DFT results

Crystal  System  Method  Remark  log10 of the relative uptake rate on Mo(110) versus SiOCH at 250 °C  log10 of the relative uptake rate on Mo(110) versus SiOCH at 400 °C  log10 of the relative uptake rate on Mo(110) versus SiOCH at 550 °C
bare Mo(110) versus methylated amorphous SiO2 (a model of SiOCH), with 2.8 Si-CH3 and 1.4 OH per nm²  initial uptake of MoCl5 after the inhibitor acetylacetone (enol) (100 Pa; a layer with a one-molecule gap in each cell wherever it stays), precursor at 10 Pa  transition-state theory on r²SCAN+rVV10 (no better than guessing on published processes)  this method missed its lab check on sticking probabilities; first steps on ideal surfaces, not a film's selectivity; one patch of a glass that a learned potential made; the slab may have a lower form; this approach missed its lab check on selectivity; uptake on Mo(110) may be too high  3.3  3.7  3.9